crystal; system; theory; remark; result
MnCl2(10-14); reaction Mn* + 2 Cl* + 2 HBr(g) → Mn vacancy + MnBr2(g) + 2 HCl(g) at a top Mn atom (originally bonded to 5 Cl), 1.58 nm² cell; r2SCAN+rVV10; this method missed its lab check on which materials etch; overall reaction energy per atom removed 2.60 eV
zinc blende indium monophosphide; pair made of silicon on the indium site and a vacancy on the indium sublattice, in its lowest form at each charge; DD-r2SCAN; -; "relaxation volume (charge -1, Fermi level at the valence band top) -32.6 Å³; relaxation volume (charge -1, Fermi level at the conduction band bottom) -46.6 Å³; slope of the formation energy with tensile biaxial strain in the (001) plane (charge -1, Fermi level at the valence band top, minimum over orientations) 105 meV/%; slope of the formation energy with tensile biaxial strain in the (001) plane (charge -1, Fermi level at the valence band top, maximum over orientations) 149 meV/%; slope of the formation energy with tensile strain under uniaxial stress along [110] (charge -1, Fermi level at the valence band top, minimum over orientations) 27 meV/%; slope of the formation energy with tensile strain under uniaxial stress along [110] (charge -1, Fermi level at the valence band top, maximum over orientations) 90 meV/%"
a-InGaZnO (In:Ga:Zn = 1:4:1); "Zn atom (bonded to 4 O; 2.44 Å from the defect) at interstitial H (charge +1; as a hydroxyl; nearest metals Ga at 2.4 Å, Ga at 2.4 Å, Zn at 2.4 Å, Ga at 2.8 Å and Zn at 3.1 Å)"; HSE06 on r2SCAN geometries; "such values missed their lab check; a learned potential made the glass"; quadrupole coupling C_Q of ⁶⁷Zn -36.1 MHz
added boron atom in amorphous Ta4N5; in one cell, at the most stable site, with nearby atoms N 1.45, N 1.49, N 1.50, Ta 2.61, Ta 2.71, Ta 2.97, Ta 2.99 Å away; r²SCAN; "a most stable site has a host atom moved to another place, and a lower one may have been missed; a learned potential made the glass"; "vibrational frequency of B in the fixed host (lowest of three modes) 440 cm⁻¹; vibrational frequency of B in the fixed host (middle of three modes) 865 cm⁻¹; vibrational frequency of B in the fixed host (highest of three modes) 976 cm⁻¹"